Task: estimate the r²SCAN+rVV10 with HSE06 band edges result for the cubic ZnS(100)/defect chalcopyrite ZnAl2Se4(100) heterointerface, lattice match 2.
Answer: valence offset (film less substrate) -0.185 eV and conduction offset (film less substrate) -0.00981 eV

Task: estimate the r2SCAN meta-GGA result for TiN deposited on HfSiO4 (remark: a learned potential made the glass).
Answer: work function of the parted electrode 3.10 eV and unrelaxed work of separation 1.85 J/m²

Q: What does r²SCAN+rVV10 with HSE06 band edges give for Fm-3m RbI(100) on Fd-3m ZnAl2S4(100)?
A: The valence offset (film less substrate) is 0.867 eV and the conduction offset (film less substrate) is 2.06 eV.

Task: estimate the r²SCAN+rVV10 result for cubic TiW(100) [bcc (100)]/orthorhombic NiSi(001).
Answer: work of separation 4.55 J/m², shortest distance across 2.40 Å and contact potential -0.793 eV